DFT results

crystal; space group; method; mixing enthalpy with respect to Pm In3GaN4 and Pm Al3GaN4 [meV/atom]
ordered Al0.25In0.5Ga0.25N; Cm; PET-OMAD-S (machine-learned potential); 39.02